DFT results

formula, symmetry, case, functional, remark, result
YRh2B2C, I4/mmm, "(100) surface, 5.6 Å film", rev-vdW-DF2, -, density of states within about 0.2 eV of the Fermi level 0.401 states/eV per atom
YScInAl, F-43m, "(110) surface, 7.5 Å film", hybrid DFT (HSE06), -, density of states within about 0.2 eV of the Fermi level 0.758 states/eV per atom
tetragonal CaPtSiGe2(1 0 0) surface, "I4mm, no. 107", 4.4 Å film, DFT (LDA), -, density of states within about 0.2 eV of the Fermi level 0.739 states/eV per atom
Sr2In3Bi2, C2/m, "(100) surface, 5.6 Å film", hybrid DFT (HSE06), -, density of states within about 0.2 eV of the Fermi level 0.276 states/eV per atom
TaH2, -, "(111) slab, about 10 Å thick, with Cl for the outermost H", hybrid DFT (HSE06), -, density of states within about 0.2 eV of the Fermi level 0.302 states/eV per atom
tetragonal La2Rh2Pd(1 0 0) surface, "P4/mbm, no. 127", 11.0 Å film, DFT (r2SCAN), -, density of states within about 0.2 eV of the Fermi level 0.374 states/eV per atom
monoclinic Pt2GaSi(0 0 1) surface, "P21/m, no. 11", 6.2 Å film, hybrid DFT (HSE06), -, density of states within about 0.2 eV of the Fermi level 0.283 states/eV per atom
rhombohedral Nb2Mo3, "R-3m, no. 166", -, DFT (LDA), -, density of states within about 0.2 eV of the Fermi level 0.587 states/eV per atom
YGe, I41/amd, "(001) surface, 5.3 Å film", MVS, doubtful, density of states within about 0.2 eV of the Fermi level 0.552 states/eV per atom
cubic RuH, "Fm-3m, no. 225", -, r2SCAN+SOC, -, density of states within about 0.2 eV of the Fermi level 0.558 states/eV per atom; mean Fermi velocity 6.117 10⁵ m/s
Zr4NiP, P4/mcc, "(101) surface, 4.1 Å film", hybrid DFT (HSE06), -, density of states within about 0.2 eV of the Fermi level 0.730 states/eV per atom
MoRu3Si2, P4/mmm, -, r2SCAN+rVV10, -, density of states within about 0.2 eV of the Fermi level 0.369 states/eV per atom
orthorhombic CaYZn4(1 0 0) surface, "Immm, no. 71", 6.6 Å film, r2SCAN+SOC, -, density of states within about 0.2 eV of the Fermi level 0.755 states/eV per atom
tetragonal ordered PdIn0.75Al0.25, "P4/mmm, no. 123", -, DFT (PBEsol), -, density of states within about 0.2 eV of the Fermi level 0.336 states/eV per atom; shear modulus (Hill average) 42.24 GPa; Young's modulus (Hill average) 115.4 GPa; elastic constant C11 180.9 GPa; elastic constant C12 123.2 GPa; elastic constant C13 130.0 GPa
monoclinic Hf2TiC2, "C2/m, no. 12", -, DFT (PBEsol), -, density of states within about 0.2 eV of the Fermi level 0.374 states/eV per atom
ZrTi3Te8, R-3m, "sheet, 1 layer", rVV10, doubtful, density of states within about 0.2 eV of the Fermi level 0.368 states/eV per atom
tetragonal InGa2Te4, "I-42m, no. 121", -, hybrid DFT (HSE06), -, density of states within about 0.2 eV of the Fermi level 0.305 states/eV per atom
cubic MgLaCuZn(1 1 0) surface, "F-43m, no. 216", 9.7 Å film, DFT (PBEsol), -, density of states within about 0.2 eV of the Fermi level 0.597 states/eV per atom
V4InC2Sb, P-6m2, "(11-20) surface, 7.7 Å film", HISS, -, density of states within about 0.2 eV of the Fermi level 0.313 states/eV per atom
cubic Li2CdSb(1 1 0) surface, "Fm-3m, no. 225", 7.1 Å film, MS-PBEl, -, density of states within about 0.2 eV of the Fermi level 0.312 states/eV per atom
hexagonal ZrO(10-11) surface, -, 5.2 Å film, DFT (PBEsol), -, density of states within about 0.2 eV of the Fermi level 0.595 states/eV per atom
Rh3BSn, P4/mbm, "(101) surface, 10.2 Å film", DFT (r2SCAN), -, density of states within about 0.2 eV of the Fermi level 0.464 states/eV per atom
Sc5Pt4Zn, P4/mmm, "(110) surface, 9.4 Å film", DFT (r2SCAN), -, density of states within about 0.2 eV of the Fermi level 0.611 states/eV per atom
tetragonal Mg4Sc5Al(1 1 0) surface, "P4/mmm, no. 123", 7.4 Å film, hybrid DFT (HSE06), -, density of states within about 0.2 eV of the Fermi level 0.889 states/eV per atom